Q: What does r2SCAN give for WMoNi2 (space group P4/mmm, #123)?
A: The bulk modulus B_0 is 266 GPa.

Q: What does PET-OMat-S (machine-learned potential) give for Nb5CoZn4 (space group P4/mmm)?
A: The bulk modulus B_0 is 137 GPa.

Q: What does PBEsol give for AgGa2S3Br (space group Cm) (on the lattice of AgGa2S3I)?
A: The bulk modulus B_0 is 32 GPa.

Task: estimate the PET-OMat-S (machine-learned potential) result for BaCoCu2 (space group R-3m, #166).
Answer: bulk modulus B_0 50 GPa